Relaxed structures from a DFT study of one Cr atom on free-standing pristine monolayer 1H-MoS2, at 2% biaxial tension

They can include metastable forms and reference structures, such as a clean host or a free molecule. Learned potentials proposed many of the starting structures, and made any amorphous part.

A slab (CrMo27S54), relaxed in r2SCAN+rVV10:
82
Lattice="14.5613 8.407 0 -14.5613 8.407 0 0 0 17" pbc="T T F"
Cr 12.947 7.476 6.263
S -1.614 1.012 7.622
S 1.645 0.95 7.645
S 11.265 6.504 7.622
S 9.688 9.357 7.645
S -1.614 12.12 7.645
S 0.068 14.911 7.622
S 6.474 3.739 7.663
S -6.476 3.751 7.661
S -3.245 3.761 7.655
S 0.016 3.761 7.655
S 3.248 3.75 7.661
S -11.296 6.541 7.656
S -8.081 6.542 7.664
S -4.853 6.546 7.664
S -1.614 6.543 7.664
S 1.625 6.546 7.664
S 4.852 6.542 7.663
S 8.068 6.541 7.655
S -9.69 9.345 7.661
S -6.47 9.339 7.663
S -3.238 9.331 7.661
S 0.009 9.331 7.661
S 3.242 9.339 7.663
S 6.462 9.345 7.661
S -4.863 12.124 7.656
S 1.635 12.124 7.656
S 4.859 12.146 7.663
Mo -3.261 1.888 9.177
Mo 0.033 1.887 9.177
Mo 3.25 1.877 9.188
Mo -8.088 4.677 9.199
Mo -4.855 4.681 9.196
Mo -1.614 4.673 9.193
Mo 1.627 4.681 9.196
Mo 4.86 4.677 9.199
Mo 8.093 4.673 9.192
Mo -12.911 7.493 9.177
Mo -9.694 7.476 9.196
Mo -6.468 7.476 9.202
Mo -3.234 7.472 9.199
Mo 0.005 7.472 9.199
Mo 3.24 7.476 9.202
Mo 6.466 7.476 9.196
Mo 9.682 7.493 9.176
Mo 12.947 7.476 9.15
Mo -8.082 10.279 9.199
Mo -4.855 10.27 9.196
Mo -1.614 10.267 9.189
Mo 1.626 10.27 9.196
Mo 4.853 10.279 9.199
Mo 8.083 10.284 9.188
Mo -3.232 13.047 9.177
Mo 0.004 13.047 9.177
Mo 3.24 13.08 9.193
S -1.614 0.935 10.679
S 1.63 0.942 10.719
S -6.472 3.741 10.73
S -3.238 3.738 10.725
S 0.01 3.738 10.725
S 3.244 3.741 10.73
S 6.48 3.742 10.731
S -11.32 6.548 10.725
S -8.086 6.541 10.737
S -4.85 6.542 10.736
S -1.614 6.537 10.732
S 1.622 6.542 10.736
S 4.858 6.542 10.736
S 8.092 6.548 10.724
S 11.33 6.542 10.679
S -9.7 9.346 10.73
S -6.468 9.344 10.736
S -3.232 9.339 10.73
S 0.004 9.339 10.73
S 3.24 9.344 10.736
S 6.472 9.346 10.73
S 9.703 9.348 10.719
S -4.846 12.142 10.725
S -1.614 12.137 10.72
S 1.617 12.142 10.725
S 4.854 12.148 10.732
S 0.003 14.949 10.679

A slab (CrMo27S54), relaxed in r2SCAN+rVV10:
82
Lattice="14.5613 8.407 0 -14.5613 8.407 0 0 0 17" pbc="T T F"
S 0.075 4.05 6.92
S 1.615 6.869 6.877
S 12.75 9.11 6.912
S -9.581 9.207 6.888
S -3.407 14.805 6.926
S 3.275 14.879 6.943
S -3.179 3.689 6.977
S 3.113 3.695 7.019
S 6.396 3.699 6.967
S -8.043 6.467 6.957
S -4.833 6.494 6.966
S 4.812 6.533 6.967
S 8.007 6.485 6.96
S -1.623 6.617 6.974
S -12.919 9.25 6.966
S -6.466 9.283 6.96
S -3.264 9.344 6.957
S 6.459 9.317 6.959
S 9.656 9.28 6.973
S 3.255 9.439 6.957
S -0.038 9.466 6.952
S -4.946 12.077 6.955
S -1.68 12.148 6.961
S 4.891 12.136 6.957
S 8.128 12.096 6.964
S 1.615 12.169 6.961
S -0.058 14.889 6.989
Cr -0.265 0.926 8.502
Mo 1.288 2.749 8.5
Mo -4.814 4.619 8.501
Mo -1.615 4.744 8.5
Mo 4.799 4.662 8.5
Mo 1.579 5.197 8.5
Mo -9.653 7.391 8.501
Mo -6.452 7.416 8.501
Mo 6.424 7.45 8.501
Mo 9.618 7.387 8.501
Mo -3.248 7.493 8.5
Mo -0.008 7.647 8.5
Mo 3.241 7.599 8.501
Mo -11.062 10.032 8.5
Mo -8.082 10.21 8.501
Mo -4.888 10.233 8.501
Mo 8.07 10.231 8.501
Mo 11.283 10.197 8.501
Mo -1.669 10.314 8.501
Mo 1.611 10.339 8.501
Mo 4.877 10.299 8.501
Mo -6.55 13.023 8.501
Mo -3.35 13.004 8.501
Mo -0.035 13.049 8.502
Mo 6.514 13.032 8.501
Mo 3.268 13.054 8.502
Mo -1.849 15.672 8.502
Mo 1.681 15.754 8.501
S -3.178 3.69 10.025
S 3.113 3.694 9.981
S 6.395 3.699 10.034
S -8.043 6.467 10.045
S -4.832 6.494 10.035
S 4.812 6.532 10.034
S 8.007 6.484 10.043
S -1.623 6.617 10.026
S -12.918 9.251 10.035
S -6.466 9.283 10.041
S -3.264 9.343 10.044
S 6.459 9.316 10.043
S 9.656 9.28 10.03
S 3.255 9.439 10.045
S -0.038 9.465 10.05
S -4.947 12.077 10.047
S -1.68 12.148 10.041
S 4.891 12.136 10.046
S 8.128 12.096 10.039
S 1.615 12.168 10.042
S -0.057 14.889 10.014
S 0.075 4.05 10.079
S 1.615 6.869 10.123
S 12.749 9.109 10.09
S -9.582 9.208 10.113
S -3.407 14.805 10.077
S 3.275 14.879 10.059

A slab (CrMo27S54, net moment 2 μB), relaxed in r2SCAN+rVV10:
82
Lattice="14.5613 8.407 0 -14.5613 8.407 0 0 0 17" pbc="T T F"
Cr -0.003 1.867 6.264
S -3.263 3.748 7.644
S 3.254 3.748 7.647
S -0.004 3.809 7.622
S -12.883 9.302 7.622
S 12.876 9.302 7.621
S -0.004 14.918 7.644
S -8.093 6.537 7.663
S -4.866 6.548 7.66
S 4.857 6.548 7.662
S 8.083 6.536 7.663
S -1.634 6.559 7.655
S 1.627 6.559 7.656
S -9.687 9.34 7.656
S -6.471 9.34 7.664
S -3.243 9.344 7.662
S -0.004 9.34 7.662
S 3.235 9.343 7.663
S 6.462 9.339 7.663
S 9.678 9.338 7.654
S -8.081 12.143 7.662
S -4.861 12.137 7.663
S -1.628 12.129 7.659
S 1.62 12.129 7.66
S 4.852 12.137 7.662
S 8.072 12.143 7.659
S -3.253 14.922 7.654
S 3.244 14.922 7.655
Mo -0.004 1.867 9.15
Mo 3.26 1.883 9.178
Mo -4.868 4.674 9.187
Mo -1.651 4.685 9.176
Mo 1.643 4.686 9.178
Mo 4.859 4.674 9.19
Mo 8.089 4.669 9.199
Mo -9.712 7.471 9.193
Mo -6.478 7.474 9.198
Mo -3.245 7.479 9.195
Mo -0.004 7.471 9.192
Mo 3.237 7.479 9.197
Mo 6.47 7.474 9.199
Mo 9.703 7.471 9.192
Mo -8.085 10.273 9.197
Mo -4.858 10.273 9.201
Mo -1.624 10.27 9.197
Mo 1.615 10.27 9.198
Mo 4.849 10.273 9.201
Mo 8.076 10.273 9.195
Mo 11.292 10.29 9.175
Mo -3.245 13.067 9.195
Mo -0.004 13.064 9.187
Mo 3.236 13.067 9.195
Mo 6.463 13.076 9.197
Mo -1.622 15.844 9.176
Mo 1.613 15.844 9.176
S 1.612 0.932 10.679
S -3.249 3.739 10.718
S -0.005 3.733 10.679
S 3.239 3.739 10.721
S 6.472 3.737 10.731
S -8.098 6.539 10.731
S -4.862 6.539 10.729
S -1.629 6.535 10.724
S 1.62 6.536 10.725
S 4.854 6.54 10.731
S 8.09 6.539 10.732
S -9.71 9.345 10.726
S -6.476 9.339 10.736
S -3.24 9.339 10.735
S -0.005 9.335 10.731
S 3.232 9.34 10.736
S 6.468 9.34 10.736
S 9.701 9.345 10.723
S 12.94 9.34 10.678
S -4.858 12.142 10.736
S -1.622 12.137 10.729
S 1.613 12.137 10.729
S 4.85 12.142 10.735
S 8.082 12.144 10.728
S -3.236 14.939 10.724
S -0.005 14.934 10.718
S 3.227 14.939 10.724
